Formula & System & Theory & Remark & Isotropic ¹⁷O hyperfine constant A$_{iso}$ [MHz] & ¹⁷O anisotropic hfi parameter (A∥ − a)/2 [MHz] & ¹⁷O NQCC [MHz] & N↑ − N↓ in the atom's Voronoi cell [electrons] \\
\hline
α-quartz silicon(IV) oxide & V$_{\mathrm{Si}}$, charge -3, spin 1/2, about C1 symmetry, nucleus: O with 1 Si at 1.61 Å, with the most spin & PBEsol on HSE06 geometries & HSE06, which gave the structure, may spread the hole too far & -49.2 & -86.0 & -8.87 & 0.578 \\